DFT results

amorphous Al2O3 surface with an OH density of 7.2 nm⁻², reaction MoF6 → MoF5* + F* at a full inhibitor layer of butylphosphonic acid (bound by BuPO3H2 + OH* → PC4H10O3* + H2O; 5.4 per nm²), less one molecule per cell,, slab cell with a surface area of 1.11 nm²
functional: HSE06-D3(BJ)//r²SCAN+rVV10
remark: not checked against measurements; a higher saddle may lie on the way; an unconfirmed saddle; one patch of a glass that a learned potential made; the reference layer relaxed to a lower form; the slab has a lower form
E_TS − E(separated reactants): 0.44 eV
surface reaction barrier starting from the adsorbed state: 1.34 eV
E_TS(inhibited) − E_TS(uninhibited), each at its best site: 2.31 eV

hydroxylated m-ZrO2(-111) with 4.5 × 10¹⁴ bridging OH/cm², reaction EtOH → OEt* + H* (by O-H scission; EtOH = ethanol), lateral cell area 1.33 nm², under 10 Pa of gas
functional: transition-state theory on optB88-vdW//r²SCAN+rVV10
remark: r2SCAN+rVV10 missed its lab check on sticking probabilities; a lower path may exist; includes a rearrangement of the surface; the product can fall back, so it assumes a further step that takes 1 s; with estimated vibrations
base-10 logarithm of the per-site net rate in s⁻¹ at 150 °C, assuming no competing reactions: -4.7
base-10 logarithm of the per-site net rate in s⁻¹ at 250 °C, assuming no competing reactions: -4.3
base-10 logarithm of the per-site net rate in s⁻¹ at 350 °C, assuming no competing reactions: -5.4
base-10 logarithm of the per-site net rate in s⁻¹ at 450 °C, assuming no competing reactions: -6.4

reaction Ru(acac)3* → Ru(acac)2* + acac* on Ru(0001) precovered with 3.8 NH per nm², 1.59 nm² cell, acac: acetylacetonate
functional: harmonic transition-state theory on rev-vdW-DF2
remark: this method missed its lab check on clean surfaces' barriers; the barrier may be too high, as the path starts above the reactants' lowest state; DFT didn't follow the whole path; may be too fast, as any rise to the separated fragments isn't counted
log10(k_f/s⁻¹) at 200 °C: 6.7
log10(k_f/s⁻¹) at 300 °C: 7.7
log10(k_f/s⁻¹) at 400 °C: 8.4

CuAu-I ordered As2GaIn, V_In-V_As associate, atomically ordered alloy, global-minimum geometry for each charge state q
functional: HSE
remark: not checked against measurements
defect relaxation volume for q = 0: -5.8 Å3
rate of change of formation energy with (001) in-plane biaxial tensile strain at charge 0: 39 meV/%
strain coefficient of the formation energy (tension positive) for uniaxial loading along [100] of the tetragonal cell with free lateral relaxation, most negative or least positive over orientations, charge 0: -19 meV/%
maximum strain derivative of the defect formation energy over orientations, uniaxial tension along [100] of the tetragonal cell, charge state 0: 58 meV/%